r²SCAN predicts that Ba1 Cl4 Sn1 (P4/mmm, no. 123) has a computed direct band gap of 3.823 eV. GGA-PBEsol gives scheelite-type BaWO4 (I41/a) (+2% biaxial strain in the (100) plane, other dimensions held) a strain energy of 4.176 meV per atom and a mean in-plane stress σ$_{∥}$ (positive = tensile) of 2.481 GPa. PBEsol+DMFT predicts that As1 Ca1 Rh1 (P4$_{2}$/mmc, no. 131) has a largest long-lived d-shell local moment in the paramagnetic state of 0.119 μ_B, a largest unscreened (instantaneous) d-shell local moment of 1.139 μ_B and a ratio of the quasiparticle effective mass to the band mass of 1.172. RPA@r2SCAN gives C2 Hf3 N2 Ru1 (R$\bar{3}$m, no. 166) a heat of formation of -1.01 eV/atom.